Relaxed structures from a DFT study of the gas-phase oxidative addition Ru(tmm)(CO)2 + SiHCl3 → RuH(SiCl3)(tmm)(CO)2; tmm: trimethylenemethane

They can include metastable forms and fragments. Learned potentials proposed many of the starting structures.

A free molecule (6 C, 3 Cl, 7 H, 2 O, 1 Ru and 1 Si atoms, singlet), relaxed in ωB97X-D3(BJ):
20
pbc="F F F"
Ru 0.346 0.238 0.338
C 1.724 -0.631 -1.155
H 1.98 -1.68 -0.981
H 2.558 0.021 -1.428
C 0.413 -0.316 -1.643
C -0.636 -1.126 -1.075
H -0.432 -2.182 -0.877
H -1.668 -0.897 -1.352
C 0.1 1.084 -1.678
H -0.928 1.381 -1.901
H 0.878 1.79 -1.981
C 0.836 -0.998 1.735
O 1.183 -1.742 2.523
C 1.559 1.606 1.005
O 2.256 2.423 1.378
Cl -2.004 0.832 3.179
Si -1.792 0.022 1.298
Cl -3.355 0.756 0.18
Cl -2.291 -1.956 1.616
H -0.727 1.373 0.818

The reactants' complex (6 C, 3 Cl, 7 H, 2 O, 1 Ru and 1 Si atoms, singlet), relaxed in ωB97X-D3(BJ):
20
pbc="F F F"
Ru 0.229 -0.553 0.036
C 1.627 0.046 -1.569
H 2.275 -0.747 -1.953
H 2.113 1.013 -1.4
C 0.24 0.029 -1.924
C -0.335 -1.301 -1.874
H -1.412 -1.404 -2.041
H 0.265 -2.137 -2.247
C -0.582 1.015 -1.285
H -1.662 0.983 -1.459
H -0.161 2.012 -1.116
C 1.199 -2.089 0.628
O 1.772 -3.039 0.905
C -1.417 -1.028 0.859
O -2.451 -1.362 1.223
Cl -1.024 0.352 3.929
Si -0.457 1.726 2.565
H -1.487 1.95 1.553
Cl -0.004 3.462 3.508
Cl 1.27 1.074 1.662
